First-principles data

Q: What does HSE06 give for a phosphorus-for-oxygen substitution (site 1 of 3) in a sheet of AsO<sub>2</sub> (substituted fraction x = 1/16) (remark: doubtful)?
A: The IP is 8.16 eV.

Q: What does r2SCAN+rVV10 give for a neutral manganese vacancy in a sheet of TiMn<sub>2</sub>S<sub>6</sub> (27 atoms/cell)?
A: The net spin magnetic moment per cell is 15 Bohr magnetons and the maximum site-projected spin moment is 3.283 Bohr magnetons.

Task: estimate the HISS result for the (010) surface of CdZn3Se2Te2 [Cm] (4.2 Å film).
Answer: E<sub>vac</sub> − E<sub>CBM</sub> 2.90 eV

Q: What does HSE06 give for a beryllium-for-germanium substitution in Hf<sub>5</sub>Ge<sub>3</sub> [P6<sub>3</sub>/mcm] (substituted fraction x = 1/12)?
A: The density of states N(E) averaged over approximately E<sub>F</sub> ± 0.4 eV is 0.362 states/eV per atom.

Task: estimate the r²SCAN result for K<sub>2</sub>Ba<sub>2</sub>Hg<sub>2</sub>BiSb [P-4m2].
Answer: directionally averaged hole effective mass (harmonic mean) 0.327 m0 and energy of mixing ΔE<sub>mix</sub> (reference states: KBaHgBi and KBaHgSb, both in space group F-43m) 0.125 meV/atom

Task: estimate the LDA result for a neutral Ga vacancy (site 7 of 8) in Ga8P2As3Sb3 [P3m1] (48-atom cell, from the pure elements) (remark: doubtful: it includes the strain energy of another functional's geometry).
Answer: formation enthalpy 3.65 eV

Q: What does r²SCAN give for Mg<sub>8</sub>FePt<sub>11</sub>Pd<sub>8</sub> [Cm]?
A: The a-axis lattice constant is 12.66 Å, the lattice constant b is 8.034 Å and the c is 8.568 Å.

As measured, NbSe2 (P63/mmc) has a band gap of 0 eV (a metal, no gap).
Task: estimate the PBEsol+DMFT result for NbSe2 [Cm].
Answer: calculated energy band gap 0.00 eV

Task: estimate the vdW-DF-C09 result for an arsenic-for-nitrogen substitution (next to 6 Ta) in Ta<sub>2</sub>MoN<sub>3</sub> [P-6m2] (substituted fraction x = 1/12).
Answer: density of states N(E) averaged over approximately E<sub>F</sub> ± 0.4 eV 0.335 states/eV per atom

Q: What does PBEsol give for a neutral cobalt vacancy (next to 8 Co and 4 Pd) in Co<sub>3</sub>Pd [P4/mmm] (in the cobalt-rich limit, using a cell of 32 atoms)?
A: The formation enthalpy is 1.61 eV.

Q: What does rev-vdW-DF2 give for In2Ga4Te3Se3 [Cm]?
A: The m<sub>e</sub>* is 0.13 m0.

Q: What does PET-MAD-S 1.6 (machine-learned potential) give for Ba substituting for Ra in RaSrHfSnO6 [F-43m] (1 in 4)?
A: The substitution energy is -0.34 eV.